Simulation summary

Q: What does DFT (PBEsol) give for wz-AlN:In,Gd with 8.33% In and 8.33% Gd as percentages of all cation sites (fully relaxed, single Al40In4Gd4N48 SQS, single domain) (remark: not checked against measurements)?
A: The stiffness tensor element c11 is 316 GPa, the stiffness tensor element c12 is 132 GPa, the stiffness tensor element c13 is 109 GPa, the stiffness tensor element c33 is 305 GPa and the stiffness tensor element c44 is 88 GPa.

Q: What does LAK on r²SCAN geometries give for an In atom (with a share of the trapped electrons; neighbours O at 2.16, 2.18, 2.19 and 2.38 Å; nearest metal In at 2.86 Å; 2.07 Å from the defect) at an O vacancy with one H 3.1 Å away (charge -1; as H on metal; the missing O was bonded to 1 In, 1 Ga and 2 Zn; the metals nearest to the vacant site are In at 1.7 Å, In at 2.1 Å, Zn at 2.2 Å, Ga at 2.7 Å and Zn at 3.2 Å) in In-Ga-Zn oxide (amorphous, 1:1:2 metal atomic ratio) (remark: such values missed their lab check, which had only other elements; a learned potential made the glass; metals trap two of the electrons, and in HSE06 such forms are almost never as stable as charge +1; includes a lasting rearrangement of the glass)?
A: The C_Q (e²qQ/h) of ¹¹⁵In is -269 MHz and the ηQ is 0.68.

Task: estimate the r2SCAN meta-GGA result for an O atom (neighbours Ga at 1.88 Å (which has 4 O), Ga at 1.92 Å (3 O), Ga at 1.96 Å (5 O); 5.45 Å from the defect) at an O vacancy holding one H (charge 0; as H on metal; the missing O was bonded to 1 In and 2 Ga; nearest metals Ga at 1.8 Å, Ga at 2.2 Å, In at 2.4 Å, In at 3.2 Å and In at 3.7 Å) in amorphous InGaZnO4 (cooled at 3 K/ps) (remark: not checked against measurements; a learned potential made the glass; it may ionize in a larger cell; this form is never the stable one in HSE06).
Answer: isotropic ¹⁷O hyperfine constant a_iso -92.0 MHz, smallest-magnitude principal value of the ¹⁷O hyperfine tensor -81.0 MHz, principal value of A(¹⁷O) with the second-largest magnitude -82.0 MHz and ¹⁷O HFC tensor principal value of greatest magnitude -114 MHz

Q: What does HISS give for a near-interfacial silicon vacancy in a SiO2/Si0.5Ge0.5 heterostructure ((001) orientation, Si0.5Ge0.5 strained in plane to match silicon) (interface 1, 4.9 Å into the Si0.5Ge0.5 layer, first shell 2 Ge + 2 Si, EF at the VBM (Si0.5Ge0.5), μ_Si from elemental Si) (remark: one site in one model; a nearby site is lower; a lower state of another sort isn't counted; a broken-symmetry spin state; not checked against measurements)?
A: The formation energy of the defect with charge q = 0 is 3.79 eV.

Task: estimate the optB88-vdW//rev-vdW-DF2 result for Ir(CO)3 adsorbed on Ir(111) precovered with 6.2 CH3C per nm² (1.61 nm² cell) (remark: the same calculation in rev-vdW-DF2 missed its lab check on clean surfaces).
Answer: E_f (vs. Ir(s), CH4(g), H2O(g), H2(g)) 4.15 eV

Q: What does r²SCAN + transition-state theory with a kT/h prefactor give for a Si dangling bond (backed by two Si and one Ge) near the interface of SiO2 on Si0.75Ge0.25(110) strained to Si (0.8 Å into the Si0.75Ge0.25 from interface 2, total charge +1, reaction: Si-H + H in a bond of the channel → bare Si + H2) (remark: one path at one site in one model; the same calculation in HSE06 missed its lab check)?
A: The log10 of the ZPE-corrected reverse rate constant in s⁻¹ at 125 °C is 5.8 and the log10 of the ZPE-corrected reverse rate constant in s⁻¹ at 400 °C is 8.9.

Q: What does HSE06-D3(BJ)//r²SCAN+rVV10 give for the etch step (*N)2SiF2 + HF(g) + HF(g) → (*N)SiF3 + *NH + HF(g) (HF breaking the Si-N back bond, with a second HF as the proton's relay; once the site has reacted with 1 HF; the site also has a dative bond to *NH2) on β-Si3N4(0001) passivated by 6.0 NH2 and 6.0 NH per nm² (surface unit cell of 1.50 nm²) (remark: not checked against measurements; a better way to the gas may need less)?
A: The desorption energy of the volatile product is 0.48 eV.

Task: estimate the r2SCAN meta-GGA result for an O atom (bonded to 2 Ga and 1 Zn; 3.47 Å from the defect) at an O vacancy with one H 2.2 Å away (charge -1; as H on metal; the missing O was bonded to 2 Ga and 1 Zn; the metals nearest to the vacant site are Ga at 1.4 Å, Ga at 1.6 Å, Zn at 2.4 Å, Ga at 2.7 Å and Zn at 3.1 Å) in amorphous oxide of Ga and Zn in the atomic ratio 5:1 (remark: such values missed their lab check; a learned potential made the glass; metals trap two of the electrons; the sign means little, as η is near 1).
Answer: nuclear quadrupole coupling constant C_Q of ¹⁷O 4.59 MHz and ηQ 0.97

Task: estimate the r²SCAN on HSE06 geometries result for Te incorporated on the O sublattice in monoclinic HfO2 (P2_1/c) (charge +1, spin 1/2, on the O site with 3 Hf at a mean 2.08 Å, about C1 symmetry, nucleus: Hf with 6 O at 2.02 to 2.26 Å and 1 Te at 2.93 Å, 2.93 Å from the atom with the most spin) (remark: this charge is never the stable one; the isotropic part lacks core polarization).
Answer: ¹⁷⁷Hf isotropic hyperfine parameter a_iso 11.9 MHz and dipolar ¹⁷⁷Hf hyperfine coupling constant T (A∥ = a_iso + 2T) 1.68 MHz

Q: What does PBEsol ΔSCF on r²SCAN+rVV10 geometries give for a surface Co atom (bonded to H and 9 Co; level with the adsorbate-free surface's top heavy atom; one of 2 alike) beside the adsorbed product of the step NH3 → NH2* + H* (NH3 dissociates at a bond to H) on bare Co(0001) (coverage 1.19 per nm²) (remark: the product may have lower forms; about the mean of a spin-split line)?
A: The Co 2p3/2 chemical shift referenced to the substrate's own Co 2p3/2 line is -0.17 eV.

Task: estimate the PBE0-D3(BJ)//ωB97X-D3(BJ) result for the protonolysis reaction Ti(OH)3Cl(g) + H2O(g) → Ti(OH)4(g) + HCl(g) (remark: the same calculation in ωB97M-V missed its lab check on activation energies; the saddle lies below the separated products).
Answer: enthalpy of activation at 298 K (singlet pathway, from separated reactants) 13.5 kJ/mol

Task: estimate the r²SCAN-D4//ωB97X-D3(BJ) result for RuH2(PF3)3 + CH3CH2I → RuH2(C2H5)I(PF3)3 (gas phase, oxidative addition) (remark: the same calculation in ωB97M-V missed its lab check on transition metals' reaction enthalpies; a species has a lower, rearranged form).
Answer: enthalpy change of the reaction at 298 K -60.8 kJ/mol